DFT results

r2SCAN gives Ni on the Co site (site 1 of 3) in RuCo$_5$Al$_6$ (space group No. 12) (sublattice concentration 1/15) a unit-cell parameter a of 4.042 Å, a unit-cell edge length b of 12.13 Å, a lattice parameter c of 5.705 Å, a doped-site bond distance d$_{avg}$, averaged over the 8 nearest neighbours of 2.493 Å and a relative variation of the volume per atom of 0.187 %.
r²SCAN+D4 gives the AgTlO$_2$(11$\bar{2}$0) surface (space group No. 166) (thickness t = 5.1 Å) a specific surface energy of 0.8 J m⁻².
HSE06 gives the TiV$_2$N(1 0 0) surface (space group No. 129) (thickness t = 6.0 Å) an average DOS within approximately ±0.2 eV of the Fermi level of 0.525 states/eV per atom.
N12 gives the (010) surface of PdZn5 (space group Cmmm) (5.8 Å film) (remark: doubtful: it includes the strain energy of another functional's geometry) a specific surface energy of 1.2 J m⁻².